Computed values

We ran rev-vdW-DF2 on Al(C2H5)3 adsorbate on the aluminum-terminated (001) face of θ-CuAl2 and found that its ΔZPE_ads is -0.01 eV, its q_Bader(ads) is -0.32 e, its Δφ on adsorption at 1.46 nm² per adsorbate is -0.11 eV and its highest-frequency harmonic mode of the adsorbate is 3014 cm^-1.
When Al(C2H5)2Cp adsorbed on Al/Sc-terminated Al3Sc(111) is calculated with rev-vdW-DF2, the ΔZPE_ads is -0.07 eV, the Δφ on adsorption at 2.03 nm² per adsorbate is -0.43 eV and the highest-frequency harmonic mode of the adsorbate is 3119 cm^-1.